Simulation summary

r²SCAN predicts that Heusler Ru₂TiGa in Fm3̄m, no. 225 has a rigidity modulus of 99 GPa and a Young's modulus E of 259 GPa. r²SCAN+U+rVV10 gives chromium(II) orthosilicate (Cr₂SiO₄) in Fddd, no. 70 a formation energy from the elements of -2.37 eV per atom. PBE+U gives the manganese oxide Mn₅O₈ in C2/m, no. 12 a ρ_calc of 4.63 g/cc. As measured, it has a density of 4.85 g/cm³ (monoclinic, 293 K). HSE06 predicts that Nb₃SeBr₇ in P3m1, no. 156 has a theoretical energy gap of 1.56 eV. r²SCAN predicts that the cadmium niobium oxide CdNbO₃ in R3̄c, no. 167 (NSP calculation) has a ρ_calc of 6.93 g/cc, a crystal binding energy relative to isolated atoms of 5.34 eV per atom and an electronic DOS g(EF) of 0.39 per eV per atom. GGA-PBE gives the beryllium aluminum carbide Be₃Al₂C₃ in P6₃mc, no. 186 a magnetization M of 0.00 μB per atom. GGA-PBE gives LaNi2Sn2 in P21/m a rigidity modulus of 26 GPa and a Young's modulus E of 72 GPa. r²SCAN+rVV10 predicts that MnSnO₂(OH)₂ in Fdd2, no. 43 has a mean atomic volume of 9.3 A^3/atom. optB86b-vdW predicts that the lead cadmium bromide Pb₂CdBr₆ in P3̄, no. 147 has a magnetization M of 0.00 μB per atom. GGA-PBEsol gives AcAu₂ intermetallic in I4₁/amd, no. 141 a mean atomic volume of 26.1 A^3/atom. r²SCAN gives the calcium vanadium oxide Ca₂VO₄ in Fd3̄m, no. 227 a formation energy from the elements of -2.94 eV per atom. r²SCAN+rVV10 gives the thallium aluminum titanium oxide TlAlTi₂O₆ in Cmcm, no. 63 a formation energy from the elements of -2.98 eV per atom. r²SCAN gives the cesium strontium fluoride Cs₂SrF₄ in I4/mmm, no. 139 a magnetization M of 0.00 μB per atom. r²SCAN+rVV10 predicts that the barium iron sulfide BaFeS₂ in C2/c, no. 15 has a mean atomic volume of 24.2 A^3/atom. r²SCAN gives the cesium technetium arsenide CsTc₂As₂ in I4/mmm, no. 139 a ρ_calc of 6.61 g/cc, a crystal binding energy relative to isolated atoms of 4.16 eV per atom and an electronic DOS g(EF) of 0.485 per eV per atom. r²SCAN+U predicts that the potassium vanadium tungsten fluoride KVWF₆ in Cm, no. 8 has a formation energy from the elements of -2.81 eV per atom. r²SCAN+D4 predicts that C₃H₂N₂Cl₁₂ in C2, no. 5 has a mean atomic volume of 22.3 A^3/atom. r²SCANh predicts that M-type lutetium tantalate in C2/c, no. 15 has a formation energy from the elements of -3.54 eV per atom. optB86b-vdW predicts that SnP₂Se₆ in R3, no. 146 has a formation energy from the elements of -0.14 eV per atom. band alignment in DD-RSH-CAM (as a correction to r²SCAN) gives defect chalcopyrite zinc indium selenide(1 0 0) (against: water) a DD-RSH-CAM driving force for photocatalytic hydrogen evolution at pH 7 of -0.78 eV, a VBM depth below the O₂/H₂O level at pH 7 (DD-RSH-CAM) of 1.95 eV and a DD-RSH-CAM minimum band-edge margin for straddling the water redox potentials at neutral pH of -0.78 eV. r²SCAN predicts that silver trifluoride (AgF₃) in P6₁22, no. 178 has a mean atomic volume of 14.1 A^3/atom. r²SCAN predicts that the thallium yttrium fluoride TlYF₆ in P2₁/m, no. 11 has a magnetization M of 0.00 μB per atom. r²SCAN predicts that potassium tetrafluoroargentate(II) (K₂AgF₄) in Cmce, no. 64 has a ρ_calc of 3.47 g/cc, a formation energy ΔEcp relative to the most competing phases of 22 meV per atom and a crystal binding energy relative to isolated atoms of 3.44 eV per atom. r²SCAN predicts that NaSr₂IO₆ in P2₁/c, no. 14 has a formation energy from the elements of -2.02 eV per atom.